Calculated properties

When a ruthenium substitutional on aluminum (Ru_Al) in In₃AlAs₄ (space group P4̄3m) (alloy with ordered site occupancies) is calculated with DD-RSH-CAM, the distance from the Ru atom to its nearest neighbour, As (charge 0) is 2.39 Å, the displacement of the Ru atom from the lattice site (charge 0) is 0.11 Å, the distance from the Ru atom to its nearest neighbour, As (charge -1) is 2.43 Å and the displacement of the Ru atom from the lattice site (charge -1) is 0.01 Å.
We ran HSE06 on Ru on Al's site in CuAu-ordered GaAlAs2 (space group P-4m2) (an ordered alloy) and found that its distance from the Ru atom to its nearest neighbour, As (charge +1) is 2.36 Å, its displacement of the Ru atom from the lattice site (charge +1) is 0.04 Å, its distance from the Ru atom to its nearest neighbour, As (charge 0) is 2.38 Å, its displacement of the Ru atom from the lattice site (charge 0) is 0.08 Å, its distance from the Ru atom to its nearest neighbour, As (charge -1) is 2.39 Å and its displacement of the Ru atom from the lattice site (charge -1) is 0.03 Å.
When a ruthenium interstitial defect (Ruᵢ) in alpha-As₂Te₃ is calculated with r2SCAN+rVV10, the distance from the Ru atom to its nearest neighbour, As (charge +2) is 2.37 Å and the distance from the Ru atom to its nearest neighbour, As (charge 0) is 2.42 Å.
We ran r2SCAN on a ruthenium substitutional on gallium (Ru_Ga) in zinc-blende GaAs (remark: this charge state isn't settled) and found that its distance from the Ru atom to its nearest neighbour, As (charge -1) is 2.36 Å and its displacement of the Ru atom from the lattice site (charge -1) is 0.23 Å.